Computed values

Formula  Space group  Method  Remark  Highest Γ-point phonon frequency [cm⁻¹]
CsCd4As3  P4/mmm  DFT (r2SCAN)  without LO-TO splitting  184